Computed values

PdPtAgAl (I4/mmm) | DFT-PBEsol (remark: without LO-TO splitting) | ω_max(Γ) 353 cm⁻¹
Ag2CdSiTe4 (No. 121), lattice fixed to that of Ag2CdGeTe4 | DFT (r2SCAN) (remark: without LO-TO splitting) | ω_max(Γ) 338 cm⁻¹
AlB4N4P (No. 160) | hybrid DFT (HSE06) (remark: without LO-TO splitting) | ω_max(Γ) 1196 cm⁻¹
PdAgNiSn2 (No. 156) | DFT (r2SCAN) (remark: without LO-TO splitting) | ω_max(Γ) 203 cm⁻¹